| Compound | Space group | System | Method | Remark | Result |
|---|---|---|---|---|---|
| baddeleyite-type hafnium(IV) oxide | - | N–Ti complex (Nᵢ–Ti_Hf), defect charge +1, C1 point symmetry | PBEsol at r2SCAN's lattice | - | mean N–O distance (defect N to 2 O neighbours) 1.447 Å |
| CuAu-ordered AlGaAs₂ | - | Ru-on-Ga substitution, alloy with ordered site occupancies | HSE06 hybrid DFT | - | zero-phonon line for electron capture in charge state +1 1.07 eV; relaxation energy for electron capture in charge state +1 0.18 eV; avg. phonon energy (e⁻ capture at q = +1) 27 meV; lower bound on the Huang–Rhys factor S for electron capture in charge state +1 6.6; classical barrier height Eb for radiationless electron capture at defect charge +1 1.10 eV; emission maximum assuming radiative electron capture by a center of charge +1 0.89 eV |
| gallium mononitride | P6₃mc, no. 186 | B4 structure, fully relaxed (pure) shear in the (11-22)[11-2-3] system | r2SCAN meta-GGA | not checked against measurements | γ_eng at τ_peak 23.2 % |
| a Ga dangling bond (backed by three N) near the interface of SiO2 on the polar faces of Al0.25Ga0.75N | - | 0.6 Å into the Al0.25Ga0.75N from interface 1, the metal face, (0001), of Al0.25Ga0.75N against SiO2 | HSE06 hybrid DFT | one site in one model; one charge is only metastable; this method failed its lab check on Si and SiC | Fermi level position above the Al₀.₂₅Ga₀.₇₅N VBM where the stable charge state changes between 0 and -1 3.74 eV |
| gaseous ZrH2 | - | - | ωB97M(2)//PBE0-D3(BJ) | a ground state's spin is unsure | relative energy of the broken-symmetry singlet (triplet = 0) 13.0 kJ/mol |
| theta-Al2O3 | C2/m | vacancy of Al next to a vacancy of O, charge -2, spin 1/2, on the Al site with 4 O at a mean 1.77 Å and the O site with 3 Al at a mean 1.83 Å, about Cs symmetry, nucleus: O with 3 Al at 1.77 to 1.89 Å, 1.86 Å from the atom with the most spin, mean of 2 alike | HSE06 hybrid DFT | - | isotropic hyperfine interaction with the oxygen-17 nucleus -18.1 MHz; ¹⁷O axial hyperfine parameter b with A∥ = a + 2b -2.16 MHz; electric quadrupole interaction constant eQV_zz/h of O-17 3.33 MHz; quadrupole asymmetry parameter 0.17; atomic spin population (Voronoi partitioning) 0.018 electrons; s-orbital spin population in the atom's PAW sphere 0.002 electrons |
| amorphous SiO2 of low density | - | one HCl molecule, at one cell's lowest site, centred 3.27 Å from the nearest atom of the undisturbed glass, closest contact H to O 2.00 Å, at rest | r2SCAN+rVV10 | the glass is a bond-switching model | highest harmonic frequency from the guest-only partial Hessian 2780 cm^-1; 2nd highest harmonic vibrational wavenumber of the guest in the rigid glass 420 cm^-1; rigid-host harmonic frequency ω of guest mode 3 (in descending order of frequency) 310 cm^-1; 4th highest harmonic normal-mode frequency of the gas species with the glass network fixed 80 cm^-1; 5th highest harmonic normal-mode frequency of the gas species with the glass network fixed 50 cm^-1; 6th highest harmonic normal-mode frequency of the gas species with the glass network fixed 30 cm^-1 |
| GeH₃ + H₂ abstraction channel of the gas-phase H + GeH₄ reaction | - | - | r2SCAN-D4//ωB97X-D3(BJ) | the same calculation in ωB97M-V missed its lab check on activation energies | doublet TS enthalpy relative to isolated reactants (T = 298 K) -13.8 kJ/mol |
| a 6-atom In cluster on Ta(110) | - | lowest heaped or upright form | r2SCAN+rVV10 | - | min. d(In–In), intracluster 2.91 Å; min. distance to a surface tantalum atom 2.80 Å; qB(cluster) -0.90 e; μ_spin(cluster), Hirshfeld 0.0 Bohr magnetons; cluster/support interaction energy with the isolated cluster kept at its adsorbed geometry (positive for attraction) 11.62 eV |
| loss of one Cl atom from adsorbed Si₂Cl₆ to the Ni/Si-terminated NiSi(111) surface, leaving SiCl₂SiCl₃* and Cl* | - | - | RPBE//rev-vdW-DF2 | not checked against measurements | energy of reaction with all species adsorbed separately -1.28 eV |
| dissociative electron attachment to gas-phase ZrCl₃(NC₄H₈) producing ZrCl₃⁻ and NC₄H₈ | - | ligand: pyrrolidino | r2SCAN-D4//ωB97X-D3(BJ) | not checked against measurements; a ground state's spin is unsure | thermodynamic threshold (T = 0 K) 2.36 eV |
| formation of WO(SiH₂ClO)Cl₃ from WO₂Cl₂ and SiH₂Cl₂ via gas-phase addition | - | - | transition-state theory with Eckart tunneling on ωB97M-V//ωB97X-D3(BJ) | not checked against measurements; may be far slower at low pressure | base-10 logarithm of the limiting high-pressure rate constant k∞ in cm³ molecule⁻¹ s⁻¹ at 100 °C -22.1; base-10 logarithm of the limiting high-pressure rate constant k∞ in cm³ molecule⁻¹ s⁻¹ at 200 °C -20.7; base-10 logarithm of the limiting high-pressure rate constant k∞ in cm³ molecule⁻¹ s⁻¹ at 300 °C -19.7; base-10 logarithm of the limiting high-pressure rate constant k∞ in cm³ molecule⁻¹ s⁻¹ at 400 °C -19.0 |
| diamond cubic elemental silicon | Fd-3m, no. 227 | C–As complex (Cᵢ–As_Si), lowest-energy structure taken separately for each charge | HSE06 hybrid DFT | - | (+1/0) charge transition level above the VBM at -1.5% hydrostatic volume change 0.666 eV; (+1/0) charge transition level above the VBM at +1.5% hydrostatic volume change 0.692 eV; charge transition level ε(+1/0) relative to the VBM at -2% biaxial strain in the (001) plane, most favorable defect orientation 0.574 eV; charge transition level ε(+1/0) relative to the VBM at +2% biaxial strain in the (001) plane, most favorable defect orientation 0.605 eV; thermodynamic transition level (+1/0) relative to the valence band maximum, uniaxial stress along [110] giving -1% strain, energetically preferred orientation 0.613 eV; thermodynamic transition level (+1/0) relative to the valence band maximum, uniaxial stress along [110] giving +1% strain, energetically preferred orientation 0.646 eV |
| C₂H₅ adsorbed on the Al/Sc termination of Al₃Sc(111) | - | - | r2SCAN+rVV10//rev-vdW-DF2 | the same calculation in rev-vdW-DF2 missed its lab check | E_f (vs. CH₄(g), H₂(g)) 1.01 eV |
| CoSi₂(111) (bare, Si-Co-Si termination) | - | surface Si atom (bonded to 3 Co and 2 Si, and to N and Sn of the adsorbate; 0.1 Å above the adsorbate-free surface's top heavy atom) beside reacted Sn(NMe2)4 (split into C6H18N3Sn (on Co and Si) and C2H6N (on Si)), surface coverage 0.91 nm⁻² | r2SCAN+rVV10 | other products may be lower | smallest bonded Si–Co distance 2.22 Å; largest bonded Si–Co distance 2.33 Å; length of the shortest silicon–silicon bond 2.53 Å; max. Si-Si bond distance 2.54 Å; bond length between surface Si and adsorbate N 1.92 Å; bond length between surface Si and adsorbate Sn 2.80 Å |
| amorphous indium gallium zinc oxide with an atomic ratio of In:Ga:Zn = 4:1:1 | - | In atom (bonded to 5 O; 3.13 Å from the defect) at interstitial H (charge +1; as a hydroxyl; nearest metals In at 2.4 Å, In at 2.6 Å, In at 2.7 Å, Zn at 2.7 Å and In at 3.1 Å) | r2SCAN meta-GGA | not checked against measurements; a learned potential made the glass; without the cell's charged background, about 0.2 eV higher per unit of positive charge; with the core hole its sign may differ | initial-state indium 1s core-electron binding energy minus its mean value in the film without defects 0.20 eV; initial-state contribution to the In 1s binding energy shift, referenced to the same atom with no defect present 0.07 eV |